Simulation summary

r2SCAN run on Ba2Au5Ge2 in P4/mmm finished: formation energy = -0.51 eV per atom
r2SCAN run on BaCuAgSn₂ in I-4m2 finished: formation energy = -0.37 eV per atom
r2SCAN+rVV10 run on LiBaTe₂ in P4/nmm finished: formation energy = -1.47 eV per atom
r2SCAN+rVV10 run on Sr₆Bi₂AsSe in P2₁/c finished: formation energy = -1.32 eV per atom
r2SCAN run on CmPo2O5Br in I4/mmm finished: formation energy = -1.76 eV per atom
r2SCAN+rVV10 run on Ba₄AgSe₃ in Pmmm finished: formation energy = -1.76 eV per atom
r2SCAN run on Pd₈AgGa₂ in C2/m finished: formation energy = -0.37 eV per atom
r2SCAN+U+rVV10 run on C2H8N2O7V2Zn2 in P21 finished: formation energy = -1.16 eV per atom
r2SCAN run on Ba2MgIn in Fm-3m finished: formation energy = -0.30 eV per atom
r2SCAN run on Mg₅Ag₄In in P4/mmm finished: formation energy = -0.19 eV per atom
r2SCAN run on Y2Co15Ni2 in R-3m finished: formation energy = -0.08 eV per atom
r2SCAN run on LiAcO(TeO₃) in P2₁/m finished: formation energy = -2.31 eV per atom
r2SCAN run on Pd₂VAl in P4/mmm finished: formation energy = -0.58 eV per atom
r2SCAN run on TiCoIrGa in F-43m finished: formation energy = -0.72 eV per atom
r2SCAN run on Hf₂ZrZn₃ in P4/mmm finished: formation energy = -0.27 eV per atom
r2SCAN run on LaMg₂Al₁₀ in Fmmm finished: formation energy = -0.08 eV per atom